Computed values

At the r2SCAN+rVV10 level, a CoAl/Hf0.5Zr0.5O2/CoAl capacitor (polar Pca2_1 (001) film, (110) electrodes, short-circuited) (8 cation planes thick, ordered alloy, CsCl-type CoAl strained to fit the film, abrupt single-domain model, polarization counted from cubic fluorite, polarized from bottom to top, with one O moved from the film's outermost layer into the electrode at the top interface, one per 79 Å², neutral cell, planes counted from the interface that the polarization points away from) (remark: not checked against measurements; the electrode is strained by up to 6.9%) shows a local band energy relative to EF in cation plane 7, with the defect minus without of -0.44 eV and a local band energy relative to EF in cation plane 8, with the defect minus without of -0.19 eV.
According to r2SCAN+rVV10, a ferroelectric Pca2_1 Hf0.5Zr0.5O2(001) film sandwiched between W(110) electrodes under short-circuit conditions (8 cation planes thick, ordered alloy, bcc W strained to fit the film, abrupt single-domain model, polarization counted from cubic fluorite, polarized from bottom to top, with one O moved from the film's outermost layer into the electrode at the top interface, one per 79 Å², neutral cell, planes counted from the interface that the polarization points away from) (remark: not checked against measurements) has a local band energy relative to EF in cation plane 7, with the defect minus without of -0.15 eV and a local band energy relative to EF in cation plane 8, with the defect minus without of -0.04 eV.
According to r2SCAN+rVV10, a shorted FeCAP made of (001)-oriented Pca21 Hf0.5Zr0.5O2 and (100)-oriented, oxygen-terminated RuO2 electrodes (8 cation planes thick, ordered alloy, rutile RuO2 strained to fit the film, abrupt single-domain model, polarization counted from cubic fluorite, polarized from bottom to top, with one O vacancy in the outermost layer at the top interface, one per 79 Å², neutral cell, planes counted from the interface that the polarization points away from) (remark: not checked against measurements; the film became distorted at an interface) has a local band energy relative to EF in cation plane 7, with the defect minus without of -0.24 eV and a local band energy relative to EF in cation plane 8, with the defect minus without of -0.28 eV.
According to r2SCAN+rVV10, a zero-bias junction of w-Al0.67Sc0.33N(0001) with Si-terminated CoSi2(111) on both sides (8 cation planes thick, ordered alloy with zigzag chains of the rarer cation, fluorite-type CoSi2 strained to fit the film, abrupt single-domain model, polarized from bottom to top, with one N moved from the film's outermost layer into the electrode at the bottom interface, one per 83 Å², neutral cell, planes counted from the interface that the polarization points away from) (remark: not checked against measurements; an electrode reconstructed) has a local band energy relative to EF in cation plane 7, with the defect minus without of -0.02 eV and a local band energy relative to EF in cation plane 8, with the defect minus without of 0.00 eV.